Calculated properties

Crystal; Symmetry; Functional; Result
rhombohedral Bi10Se3 (bismuth selenide); R-3m; r2SCAN+rVV10; "interband imaginary permittivity ε″ at 0.5 eV 44; interband imaginary permittivity ε″ at 0.75 eV 31; interband imaginary permittivity ε″ at 1 eV 29; interband imaginary permittivity ε″ at 1.25 eV 28; interband imaginary permittivity ε″ at 1.5 eV 31; interband imaginary permittivity ε″ at 2 eV 37"
orthorhombic intermetallic La6MgCu2; Immm; r2SCAN; "average Bader volume per La atom 32.7 Å³; average Bader volume per Mg atom 32.5 Å³; average Bader volume per Cu atom 26.5 Å³"
CaScZn2; P4/mmm; r2SCAN; "optical reflectivity R at 450 nm 47 %; optical reflectivity R at 550 nm 45 %; optical reflectivity R at 633 nm 41 %; optical reflectivity R at 650 nm 41 %"
Sc2(SeO3)2(SeO4); P21/c; r2SCAN shifted to the HSE06 gap; "refractive index extrapolated to infinite wavelength 1.81; ion-clamped dielectric constant 3.26; real refractive index (589 nm) 1.84; zero-frequency electronic birefringence Δn(0) 0.135; birefringence (λ = 589 nm) 0.146; Abbe number V_d 38"